At the PBEsol level, a neutral Si-on-C antisite in GeSi4C (P3m1) (24-atom cell) shows a mean outward shift of the defect site's first shell of neighbours of 0.276 Å and a largest shift of a host atom of 0.323 Å.

According to PBEsol, the neutral Sc vacancy in ordered Sc0.5In0.5N (P4/nmm, no. 129) (32-atom cell) has a mean outward shift of the defect site's first shell of neighbours of 0.145 Å and a largest shift of a host atom of 0.209 Å.

According to PBEsol, neutral antisite P on the Sb sublattice in In3P2Sb (P3m1, no. 156) (24-atom cell) has a mean outward shift of the defect site's first shell of neighbours of -0.179 Å and a largest shift of a host atom of 0.220 Å.

According to r2SCAN, neutral antisite Ga on the Sc sublattice in ScTaPt2Ga2 (Pmc2_1, no. 26) (24-atom cell) has a mean outward shift of the defect site's first shell of neighbours of -0.037 Å and a largest shift of a host atom of 0.405 Å.

According to PBE+D3(BJ), the neutral Te vacancy (next to 3 Nb) in NbWSe2Te2 (P3m1, no. 156) (24-atom cell) has a mean outward shift of the defect site's first shell of neighbours of 0.163 Å and a largest shift of a host atom of 0.353 Å.

At the PBEsol level, the neutral O vacancy in xenotime-type lutetium phosphate (36-atom cell) shows a mean outward shift of the defect site's first shell of neighbours of -0.169 Å and a largest shift of a host atom of 0.177 Å.

According to PBE, the neutral As vacancy (6-fold site) in Ti2GaAs3 (P-6m2, no. 187) (24-atom cell) has a mean outward shift of the defect site's first shell of neighbours of 0.078 Å and a largest shift of a host atom of 0.105 Å.

According to rVV10, neutral antisite Ga on the Te sublattice in ordered GaTe0.25Se0.75 (P3m1, no. 156) (32-atom cell) has a mean outward shift of the defect site's first shell of neighbours of -0.217 Å and a largest shift of a host atom of 0.265 Å.